tavorite LiFe(PO4)(OH) | r2SCAN+U | magnetic moment per atom 0.00 Bohr magnetons per atom
RaOs2O6 (P4/m) | DFT (r2SCAN) | calculated density 9.90 g/cc | energy above the convex hull of competing phases 82 meV atom⁻¹ | energy of cohesion 5.44 eV per atom | total DOS at the Fermi energy 0.36 per eV per atom